Calculated properties

TaMo [P4mm] by r2SCAN meta-GGA → density of states within about 0.2 eV of the Fermi level 0.666 states/eV per atom
DyTiGe, (001) film, about 8 Å thick, with Lu for the outermost Dy by HSE06 hybrid DFT → density of states within about 0.2 eV of the Fermi level 0.449 states/eV per atom
Ag$_3$Al [C2/c], (0 0 1) surface, thickness t = 7.0 Å by HSE06 hybrid DFT (remark: doubtful) → density of states within about 0.2 eV of the Fermi level 0.343 states/eV per atom
NiAg$_2$Zn$_5$ [I4/mmm] by GAM → density of states within about 0.2 eV of the Fermi level 0.286 states/eV per atom
Ti3TaW4 [Cmm2], (010) surface, 9.0 Å film by HISS → density of states within about 0.2 eV of the Fermi level 0.878 states/eV per atom
Co4PdAl5 [P4/mmm], (110) surface, 7.9 Å film by DFT (PBEsol) → density of states within about 0.2 eV of the Fermi level 0.764 states/eV per atom
TaRu6Ga5 [Cmmm], (010) surface, 12.8 Å film by r2SCAN meta-GGA → density of states within about 0.2 eV of the Fermi level 0.766 states/eV per atom
HfTiN$_2$ [Pmmn], (0 1 0) surface, thickness t = 6.6 Å by DFT (PBEsol) → density of states within about 0.2 eV of the Fermi level 0.375 states/eV per atom
TiW$_2$CrN$_2$ [P4mm], (1 1 0) surface, thickness t = 8.4 Å by r2SCAN+rVV10 → density of states within about 0.2 eV of the Fermi level 0.378 states/eV per atom
YSc2Al [P4mm] by HSE06 hybrid DFT → density of states within about 0.2 eV of the Fermi level 0.949 states/eV per atom, mean Fermi velocity 2.531 10⁵ m/s
LaNiAu2 [Cmcm], (001) surface, 11.2 Å film by DFT (PBEsol) → density of states within about 0.2 eV of the Fermi level 0.449 states/eV per atom
Ti$_4$Nb$_2$CN$_5$ [C2/m], (1 0 0) surface, thickness t = 13.6 Å by DFT (PBEsol) → density of states within about 0.2 eV of the Fermi level 0.420 states/eV per atom